First-principles data

Formula	Space group	System	Method	Remark	Defect formation enthalpy ΔHf [eV]
cubic Gd₂SrO₄	Fd3̄m	neutral vacancy on the oxygen sublattice (V_{O}), 28-atom cell, from the pure elements	SevenNet-l3i5 (machine-learned potential)	-	6.8
monoclinic BiLaRb₂S₄	P2/m	neutral vacancy on the sulfur sublattice (V_{S}) (next to 1 Bi and 2 La), 32-atom cell, from the pure elements	WC	doubtful: it includes the strain energy of another functional's geometry	3.7